Calculated properties

compound, symmetry, case, method, remark, surface energy [J/m2]
SrPt2Si, P6222, "(11-20) surface, 4.1 Å film", MS0, doubtful: it includes the strain energy of another functional's geometry, 1.22
(112̄0)-oriented NaLiBe₂As₂ surface, P3̄m1, film thickness 3.8 Å, DFT-PBEsol, -, 0.57
(100)-oriented KNaMoO₂F₄ surface, P4/nmm, film thickness 9.0 Å, DFT-PBEsol, -, 0.20
(100)-oriented Ag₈In surface, I4/mmm, film thickness 4.3 Å, DFT-PBEsol, -, 1.15
(110)-oriented MnFeAl surface, I4mm, film thickness 9.4 Å, DFT-HSE06, doubtful: it includes the strain energy of another functional's geometry, 1.82
ScGeTe, P4/nmm, "(100) surface, 17.2 Å film", HSEsol, doubtful: it includes the strain energy of another functional's geometry, 1.09
Co2CuAl3, P4/mmm, "(101) surface, 5.4 Å film", MACE-MPA-0 (machine-learned potential), -, 2.17
(110)-oriented half-Heusler NbCoGe surface, -, film thickness 18.0 Å, DFT-r2SCAN, -, 2.66
Mn2Rh3Sb, P-3m1, "(11-20) surface, 8.7 Å film", DFT-PBEsol, -, 1.59
(101̄0)-oriented CaCu₂Ge surface, P6₃/mmc, film thickness 7.1 Å, DFT-HSE06, doubtful: it includes the strain energy of another functional's geometry, 1.10
(100)-oriented Ca₄ZnO₅ surface, I4, film thickness 11.0 Å, rigid-ion Morse (force field), -, 1.05
RuRh, P-3m1, "(10-10) surface, 9.3 Å film", DFT-HSE06, doubtful: it includes the strain energy of another functional's geometry, 2.82
(112̄0)-oriented Zr₂Se surface, P6₃/mmc, film thickness 5.2 Å, DFT-HSE06, doubtful: it includes the strain energy of another functional's geometry, 1.61
(101̄0)-oriented BaTiV₂O₈ surface, P3̄m1, film thickness 9.5 Å, r²SCAN+D3(BJ), -, 1.27
(112̄0)-oriented Zr₄RuAlC₂ surface, P6̄m2, film thickness 8.1 Å, DFT-HSE06, doubtful: it includes the strain energy of another functional's geometry, 2.05
(110)-oriented LuAu₄ surface, I4/m, film thickness 14.1 Å, BLYP, doubtful: it includes the strain energy of another functional's geometry, 0.71
(100)-oriented OsBiSe surface, P2₁/c, film thickness 12.0 Å, LAK, doubtful: it includes the strain energy of another functional's geometry, 0.81
(101̄0)-oriented RhAl₂ surface, P6̄2m, film thickness 12.3 Å, r²SCAN+SOC, -, 1.86
(110)-oriented Co₃Pt₂Ni₄ surface, C2/m, film thickness 9.7 Å, SevenNet-l3i5 (machine-learned potential), -, 2.64
SrSbS2I, P21/m, "(110) surface, 8.4 Å film", DFT-HSE06, "doubtful: the cells may differ in a second way, such as a distortion that only some of them made, so their differences needn't come from the stated change", 0.10
(010)-oriented CsCuAs surface, C2/m, film thickness 6.2 Å, DFT-r2SCAN, -, 0.49
(101̄0)-oriented ScMnGe surface, P6̄2m, film thickness 16.9 Å, DFT-r2SCAN, doubtful, 1.70
(101̄0)-oriented In₅Sn surface, R32, film thickness 6.6 Å, DFT (LDA), doubtful: it includes the strain energy of another functional's geometry, 0.51
(112̄0)-oriented ZrNb₃CN₃ surface, P3m1, film thickness 6.1 Å, MS-B86bl, doubtful: it includes the strain energy of another functional's geometry, 2.58